According to TASK on r2SCAN geometries, α-phase Ga2O3 (space group R-3c) with 3.12% of the Ga atoms replaced by Ta (1.3×10²¹ cm⁻³) (neutral dopant array, unrelaxed cell (undoped r2SCAN lattice), site symmetry 1, SOC off) (remark: the same calculation in HSE06 missed its lab check; another form is close in energy, and other methods may prefer it; dopant states pin the Fermi level, so the carrier count is an estimate) has a Fermi level relative to the valence band maximum of 5.546 eV.

According to r2SCAN+rVV10, an N atom (bonded to 2 H and C, and to Ga of the surface; donating an H bond to O) of intact adsorbed aniline on bare β-Ga2O3 (010) surface (at a coverage of 0.73/nm²) (remark: the surface is metastable, as it has a lower form) has a minimum N–H bond length of 1.02 Å, a d_max(N–H) of 1.07 Å, a bonded N–C distance of 1.45 Å, a bond length between adsorbate N and surface Ga of 2.02 Å, a H···acceptor distance of the hydrogen bond donated to O of 1.64 Å and a vertical offset Δz from the highest non-H atom of the pre-adsorption surface of 1.5 Å.

According to r2SCAN, an O atom (neighbours Ga at 1.90 Å (which has 5 O), Ga at 1.91 Å (5 O), In at 2.15 Å (5 O)) in a-In-Ga-O (cation ratio In:Ga = 1:2) (no defects, quench #5) (remark: not checked against measurements; a learned potential made the glass) has an O 1s binding energy shift without final-state effects, relative to the O average in the defect-free film of -0.68 eV.

At the r2SCAN level, Be at the Σ5 (310)[001] symmetric tilt grain boundary in bcc Mo (substituting on the most compressed Mo site, one solute atom per 0.78 nm²) (remark: this method missed its lab check) shows an impurity segregation energy with respect to the substitutional position in bulk Mo (negative = attractive) of 0.06 eV.

According to r2SCAN ΔSCF on r2SCAN+rVV10 geometries, a surface Si atom (bonded to 3 N, and to O of the adsorbate; 0.3 Å below the adsorbate-free surface's top heavy atom) beside reacted Mo(CO)6 (split into C5MoO5 (on N and Si) and CO (on N and Si)) on bare β-Si3N4 (0001) surface (at a coverage of 0.67/nm²) (remark: its lab check passed, but had no case like this; the surface is metastable, as it has a lower form; other products may be lower) has a Si 2p3/2 core-level binding energy (CLBE, from the surface's pre-adsorption vacuum level, aligned to one measured peak) of 107.02 eV, a ΔEB(Si 2p3/2) relative to the substrate line of 0.21 eV, a Si 2p3/2 initial-state shift vs. the substrate line of 0.24 eV and a final-state (screening) contribution to the Si 2p3/2 binding energy shift from the substrate line of -0.03 eV.

According to r2SCAN+rVV10, HfO2 (polar orthorhombic Pca2₁) doped with Tb on 6.25% of the cation sublattice and charge-balanced by vacancies on 1.56% of O sites (unstressed, one Hf30Tb2O63 SQS, uniform polarization inversion, polar → tetragonal → reversed polar) (remark: not checked against measurements; the tetragonal structure is distorted) has a ΔEsw (switching barrier) of 68.7 meV per formula unit, a relative energy of the reversed state (initial state = 0, dopants not redistributed) of 21.5 meV per formula unit and a half of the polarisation reversal 2P_s along the c-axis of 49.2 μC/cm2.

According to HISS, Sr on Zr's site in monoclinic ZrO2 [P21/c] (net spin 1 μB at charge +1 and 0 μB at charge 0) (remark: the same atoms are lower as another defect) has a generalised configuration coordinate offset ΔQ between the +1 and 0 charge states of 3.08 amu^½ Å and a max. atomic displacement, +1/0 of 0.24 Å.

At the rev-vdW-DF2//r2SCAN+rVV10 level, N2 on anatase TiO2(101) fluorinated to 5.2 nm⁻² terminal F plus 5.2 nm⁻² bridging F (molecular adsorption, coverage 0.86 nm⁻²) (remark: not checked against measurements) shows an adsorption energy (negative if bound) of -0.10 eV.